Calculated properties

## SrBi2O4 (100) (C2/m) deposited on TiO2 (110) (P4_2/mnm)
r2SCAN+rVV10 with HSE06 band edges results
band offset VBM(SrBi2O4) − VBM(TiO2): 0.516 eV
band offset CBM(SrBi2O4) − CBM(TiO2): 0.675 eV

## Rb2PtC2 (10-10) (P-3m1) deposited on CaSnO3 (10-14) (R-3)
r2SCAN+rVV10 with HSE06 band edges results
band offset VBM(Rb2PtC2) − VBM(CaSnO3): 4.67 eV
band offset CBM(Rb2PtC2) − CBM(CaSnO3): 1.35 eV

## WS2 (0001) (P6_3/mmc) deposited on Ba3P14 (011) (P2_1/c)
r2SCAN+rVV10 with HSE06 band edges results
band offset VBM(WS2) − VBM(Ba3P14): -0.150 eV
band offset CBM(WS2) − CBM(Ba3P14): -1.08 eV

## Si2N2O (110) (Cmc2_1) deposited on CuInSe2 (101) (I-42d)
r2SCAN+rVV10 with HSE06 band edges results
band offset VBM(Si2N2O) − VBM(CuInSe2): -1.99 eV
band offset CBM(Si2N2O) − CBM(CuInSe2): 3.92 eV

## PbTiO3 (100) (Pm-3m) deposited on MgO (100) (Fm-3m)
r2SCAN+rVV10 with HSE06 band edges results
band offset VBM(PbTiO3) − VBM(MgO): 0.182 eV
band offset CBM(PbTiO3) − CBM(MgO): -3.80 eV

## P21/c LaTaO4(100) on Fm-3m PbTe(110)
r2SCAN+rVV10 with HSE06 band edges results
band offset VBM(LaTaO4) − VBM(PbTe): -3.08 eV
band offset CBM(LaTaO4) − CBM(PbTe): 1.53 eV

## Bi2O2Se (101) (I4/mmm) deposited on CaF2 (111) (Fm-3m)
r2SCAN+rVV10 with HSE06 band edges results
band offset VBM(Bi2O2Se) − VBM(CaF2): 4.97 eV
band offset CBM(Bi2O2Se) − CBM(CaF2): -3.58 eV

## BP (111)A (F-43m) deposited on MoSe2 (0001) (P6_3/mmc), coincidence cell 2
r2SCAN+rVV10 with HSE06 band edges results
band offset VBM(BP) − VBM(MoSe2): 0.0448 eV
band offset CBM(BP) − CBM(MoSe2): 0.594 eV

## P42/mnm TiO2(100) on R-3m CuRhO2(01-12)
r2SCAN+rVV10 with HSE06 band edges results
band offset VBM(TiO2) − VBM(CuRhO2): -1.60 eV
band offset CBM(TiO2) − CBM(CuRhO2): -0.518 eV

## CaAgP (10-10) (P-62m) deposited on CuI (111)A (F-43m)
r2SCAN+rVV10 with HSE06 band edges results
band offset VBM(CaAgP) − VBM(CuI): 0.960 eV
band offset CBM(CaAgP) − CBM(CuI): -1.45 eV

## InGaSb2 (100) (P-4m2) [zincblende (110)] deposited on Cu2MgSiS4 (010) (Pmn2_1)
r2SCAN+rVV10 with HSE06 band edges results
band offset VBM(InGaSb2) − VBM(Cu2MgSiS4): 1.52 eV
band offset CBM(InGaSb2) − CBM(Cu2MgSiS4): -1.47 eV

## AlP (110) (F-43m) deposited on PbPo (110) (Fm-3m)
r2SCAN+rVV10 with HSE06 band edges results
band offset VBM(AlP) − VBM(PbPo): -0.954 eV
band offset CBM(AlP) − CBM(PbPo): 1.17 eV

## Na2O (111) (Fm-3m) deposited on AlP (111)A (F-43m)
r2SCAN+rVV10 with HSE06 band edges results
band offset VBM(Na2O) − VBM(AlP): -2.84 eV
band offset CBM(Na2O) − CBM(AlP): -1.51 eV

## MoS2 (0001) (P6_3/mmc) deposited on SnO (001) (P4/nmm)
r2SCAN+rVV10 with HSE06 band edges results
band offset VBM(MoS2) − VBM(SnO): -1.01 eV
band offset CBM(MoS2) − CBM(SnO): 0.189 eV

## WS2 (0001) (P6_3/mmc) deposited on ZnO (0001)A (P6_3mc)
r2SCAN+rVV10 with HSE06 band edges results
band offset VBM(WS2) − VBM(ZnO): 0.0226 eV
band offset CBM(WS2) − CBM(ZnO): -0.995 eV

## ZrO2 (100) (P4_2/nmc) deposited on CdTe (110) (F-43m)
r2SCAN+rVV10 with HSE06 band edges results
band offset VBM(ZrO2) − VBM(CdTe): -2.41 eV
band offset CBM(ZrO2) − CBM(CdTe): 1.99 eV

## In6S7 (001) (P2_1/m) deposited on MgTe (10-10) (P6_3mc)
r2SCAN+rVV10 with HSE06 band edges results
band offset VBM(In6S7) − VBM(MgTe): 0.326 eV
band offset CBM(In6S7) − CBM(MgTe): -2.08 eV

## F-43m ZnTe(110) on Fm-3m MgO(100), fit 2
r2SCAN+rVV10 with HSE06 band edges results
band offset VBM(ZnTe) − VBM(MgO): 1.15 eV
band offset CBM(ZnTe) − CBM(MgO): -3.51 eV

## BaAu2O4 (100) (I4_1/a) deposited on Ag3PS4 (110) (Pmn2_1)
r2SCAN+rVV10 with HSE06 band edges results
band offset VBM(BaAu2O4) − VBM(Ag3PS4): -0.488 eV
band offset CBM(BaAu2O4) − CBM(Ag3PS4): 0.221 eV

## ZrO2 (100) (Pca2_1) deposited on Bi2Se3 (0001) (R-3m)
r2SCAN+rVV10 with HSE06 band edges results
band offset VBM(ZrO2) − VBM(Bi2Se3): -1.99 eV
band offset CBM(ZrO2) − CBM(Bi2Se3): 3.29 eV

## LiOH (001) (P4/nmm) deposited on BiOCl (001) (P4/nmm)
r2SCAN+rVV10 with HSE06 band edges results
band offset VBM(LiOH) − VBM(BiOCl): 2.16 eV
band offset CBM(LiOH) − CBM(BiOCl): 4.99 eV

## KF (100) (Fm-3m) deposited on Y2MoO6 (100) (C2/c)
r2SCAN+rVV10 with HSE06 band edges results
band offset VBM(KF) − VBM(Y2MoO6): -3.31 eV
band offset CBM(KF) − CBM(Y2MoO6): 1.76 eV

## BaO2 (110) (I4/mmm) deposited on LaOBr (001) (P4/nmm), coincidence cell 2
r2SCAN+rVV10 with HSE06 band edges results
band offset VBM(BaO2) − VBM(LaOBr): 2.94 eV
band offset CBM(BaO2) − CBM(LaOBr): 1.77 eV

## KAgO (101) (I4/mmm) deposited on Si2N2O (100) (Cmc2_1)
r2SCAN+rVV10 with HSE06 band edges results
band offset VBM(KAgO) − VBM(Si2N2O): 2.24 eV
band offset CBM(KAgO) − CBM(Si2N2O): -1.45 eV

## Zn2SnO4 (010) (Imma) [spinel (110)] deposited on Cu2O (110) (Pn-3m)
r2SCAN+rVV10 with HSE06 band edges results
band offset VBM(Zn2SnO4) − VBM(Cu2O): -1.55 eV
band offset CBM(Zn2SnO4) − CBM(Cu2O): -0.683 eV

## P42/nmc ZrO2(001) on Fm-3m PbSe(110), fit 2
r2SCAN+rVV10 with HSE06 band edges results
band offset VBM(ZrO2) − VBM(PbSe): -3.93 eV
band offset CBM(ZrO2) − CBM(PbSe): 1.45 eV

## Ho2O3 (100) (Ia-3) deposited on Cu2ZnSnS4 (100) (I-4)
r2SCAN+rVV10 with HSE06 band edges results
remark: 4f levels left out
band offset VBM(Ho2O3) − VBM(Cu2ZnSnS4): -1.71 eV
band offset CBM(Ho2O3) − CBM(Cu2ZnSnS4): 2.50 eV

## AlInN2 (010) (Pmc2_1) [wurtzite (10-10)] deposited on Se (10-10) (P3_121)
r2SCAN+rVV10 with HSE06 band edges results
band offset VBM(AlInN2) − VBM(Se): -0.889 eV
band offset CBM(AlInN2) − CBM(Se): 0.0514 eV

## BaTiO3 (100) (P4mm) deposited on Sr3Sn2O7 (100) (Cmcm)
r2SCAN+rVV10 with HSE06 band edges results
band offset VBM(BaTiO3) − VBM(Sr3Sn2O7): 0.480 eV
band offset CBM(BaTiO3) − CBM(Sr3Sn2O7): -0.366 eV

## WSe2 (0001) (P6_3/mmc) deposited on NaF (100) (Fm-3m)
r2SCAN+rVV10 with HSE06 band edges results
band offset VBM(WSe2) − VBM(NaF): 3.49 eV
band offset CBM(WSe2) − CBM(NaF): -3.93 eV

## Ba2PCl (10-14) (R-3m) deposited on SnO2 (100) (P4_2/mnm)
r2SCAN+rVV10 with HSE06 band edges results
band offset VBM(Ba2PCl) − VBM(SnO2): 2.67 eV
band offset CBM(Ba2PCl) − CBM(SnO2): 1.64 eV

## KMgF3 (100) (Pm-3m) deposited on Cu2ZnSnS4 (001) (I-4), coincidence cell 2
r2SCAN+rVV10 with HSE06 band edges results
band offset VBM(KMgF3) − VBM(Cu2ZnSnS4): -3.98 eV
band offset CBM(KMgF3) − CBM(Cu2ZnSnS4): 4.49 eV